{"compound": "LaFe₇O₁₂", "space_group": "No. 204", "method": "GGA-PBEsol", "theoretical density [g/cm3]": 6.535, "average nearest-neighbor distance ⟨d_NN⟩ [angstrom]": 1.912, "lattice constant a [angstrom]": 7.159, "average first-shell bond length around the Fe site [angstrom]": 1.896}
{"compound": "CuIn₂PSe₂", "space_group": "No. 119", "method": "SevenNet-0 (machine-learned potential)", "remark": "without LO-TO splitting", "highest optical phonon frequency at Γ [cm-1]": 285}